Calculated properties

rutile-type silicon dioxide, (100) slab, t_film = 12.6 Å
functional: LAK
remark: doubtful: it includes the strain energy of another functional's geometry
surface energy: 1.3 J/m2
measured: SiO2 (amorphous): mean surface energy = 0.26 J/m² (296 K, total surface energy, anhydrous, heat of solution)

CdS₃TeZn₃ in #8
functional: BLYP+D3
calculated band gap: 0.2 eV